DFT results

We ran HSE06-D3(BJ)//r²SCAN+rVV10 on the etch step (*Si)3Si• + HBr(g) → (*Si)3SiBr + H(g) (the dangling bond taking Br from HBr) on Si(111) terminated with one F per outermost Si atom (1.15 nm² slab cell) (remark: not checked against measurements) and found that its reactant adsorption energy before reaction (negative means binding) is -0.33 eV, its reaction energy at infinite separation of both reactants and products is 0.22 eV, its reaction energy from the separated reactants to the adsorbed products, before desorption is 0.22 eV and its desorption energy of the gaseous reaction product is 0.00 eV.
We ran HSE06-D3(BJ)//r²SCAN+rVV10 on the ligand transfer F* + HCl → Cl* + HF, which hands Cl to a top Si atom (originally bonded to 3 O and 1 F) on amorphous SiO2 (4.1 F nm⁻²) (1.45 nm² slab cell) (remark: not checked against measurements; one patch of a glass that a learned potential made) and found that its reactant adsorption energy before reaction (negative means binding) is -0.31 eV, its reaction energy at infinite separation of both reactants and products is 0.47 eV, its reaction energy from the separated reactants to the adsorbed products, before desorption is 0.22 eV and its desorption energy of the gaseous reaction product is 0.25 eV.
When the ligand transfer F* + Zn(C2H5)2 → C2H5* + ZnF(C2H5), which hands C2H5 to a top Hf atom (originally bonded to 5 F and 1 O) on amorphous HfO2 (6.7 F nm⁻²) (1.19 nm² slab cell) is calculated with ωB97M-V//r²SCAN+rVV10 (remark: not checked against measurements; one patch of a glass that a learned potential made; the surface is metastable, as it has a lower form), the reactant adsorption energy before reaction (negative means binding) is -1.15 eV, the reaction energy at infinite separation of both reactants and products is 1.04 eV, the reaction energy from the separated reactants to the adsorbed products, before desorption is -0.24 eV and the desorption energy of the gaseous reaction product is 1.28 eV.